{"formula": "MoBaS3", "sg": "P21/m", "xc": "DFT-r2SCAN", "E_f [eV per atom]": -1.50}
{"formula": "Ta9Os7Cu2Li14O48", "sg": "R3", "xc": "r²SCAN+U", "E_f [eV per atom]": -2.30}
{"formula": "AlGaZnAs2S", "sg": "P3m1", "xc": "DFT-HSE06", "E_f [eV per atom]": -0.67}
{"formula": "GaCu3O3", "sg": "P63/mmc", "xc": "DFT-r2SCAN", "E_f [eV per atom]": -0.81}
{"formula": "BeMgSe2", "sg": "Pna21", "xc": "r²SCAN+rVV10", "E_f [eV per atom]": -1.16}
{"formula": "IrOsTa", "sg": "Cmcm", "xc": "DFT-r2SCAN", "E_f [eV per atom]": -0.34}
{"formula": "Tm2Sr3Si5", "sg": "P21/m", "xc": "DFT-r2SCAN", "E_f [eV per atom]": -0.63}
{"formula": "UReO6", "sg": "P212121", "xc": "r²SCAN+rVV10", "E_f [eV per atom]": -2.46}
{"formula": "Sc6Si", "sg": "R-3", "xc": "DFT-r2SCAN", "E_f [eV per atom]": -0.05}
{"formula": "PtGeO4", "sg": "Cmmm", "case": "no spin", "xc": "DFT-r2SCAN", "E_f [eV per atom]": -1.20}
{"formula": "InMg2C", "sg": "P21/m", "xc": "DFT-r2SCAN", "E_f [eV per atom]": -0.04}
{"formula": "CoZnSr2O4", "sg": "P21/m", "xc": "r²SCAN+U", "E_f [eV per atom]": -2.28}
{"formula": "GeSi2Te5", "sg": "C2/m", "xc": "r²SCAN+rVV10", "E_f [eV per atom]": -0.03}
{"formula": "Be3CuNiCo2", "sg": "I4mm", "xc": "DFT-r2SCAN", "E_f [eV per atom]": -0.20}
{"formula": "vaterite-type yttrium orthoborate", "sg": "C2/c", "xc": "DFT-r2SCAN", "E_f [eV per atom]": -3.38}
{"formula": "TaZrN3", "sg": "Pnma", "xc": "DFT-r2SCAN", "E_f [eV per atom]": -1.50}